Calculated properties

With r2SCAN, we obtain for Ti4RuPd (P4/mmm) (-3% biaxial strain in the (001) plane) a frequency of the lowest Γ-point optical mode (negative values denote imaginary frequencies) of 102.0 1/cm.
With HSEsol, we obtain for TiGe2 (I4/mmm) a frequency of the lowest Γ-point optical mode (negative values denote imaginary frequencies) of 129.3 1/cm.
Calculations on BaRh2GaAs (I4mm) (+1% biaxial strain in the (100) plane) with PBEsol yield a frequency of the lowest Γ-point optical mode (negative values denote imaginary frequencies) of 91.57 1/cm.
With r2SCAN, we obtain for BeZn2HgTe4 (P-42m) a frequency of the lowest Γ-point optical mode (negative values denote imaginary frequencies) of 37.40 1/cm.
Calculations on EuFeGe3 (I4mm) with PBEsol yield a frequency of the lowest Γ-point optical mode (negative values denote imaginary frequencies) of 94.59 1/cm.
With PET-OMat-S (machine-learned potential), we obtain for BaNiCu2 (R3m) a frequency of the lowest Γ-point optical mode (negative values denote imaginary frequencies) of 47.41 1/cm.
With LDA, we obtain for WHfS4 (P-6m2) a frequency of the lowest Γ-point optical mode (negative values denote imaginary frequencies) of 23.85 1/cm.
Calculations on SrAs3 (C2/m) (on the lattice of BaAs3) with r2SCAN yield a frequency of the lowest Γ-point optical mode (negative values denote imaginary frequencies) of 46.55 1/cm.
Calculations on In6N3PAs2 (P31m) (at 2 GPa) with r2SCAN yield a frequency of the lowest Γ-point optical mode (negative values denote imaginary frequencies) of 51.96 1/cm.
With MACE-MPA-0+D3(BJ) (machine-learned potential), we obtain for K2PtAs2 (Cmcm) (remark: doubtful: it relaxed to a cell whose proportions differ from the given one's by over 8%) a frequency of the lowest Γ-point optical mode (negative values denote imaginary frequencies) of 54.04 1/cm.
With r2SCAN, we obtain for Mg2AgGaSe4 (I-42m) (+1.12% shear strain between [100] and [001]) a frequency of the lowest Γ-point optical mode (negative values denote imaginary frequencies) of 46.95 1/cm, a direction-averaged optical dielectric constant of 5.527 and a mean long-wavelength refractive index of 2.351.
Calculations on Pt4Au (C2/m) with HSE06 yield a frequency of the lowest Γ-point optical mode (negative values denote imaginary frequencies) of 27.13 1/cm.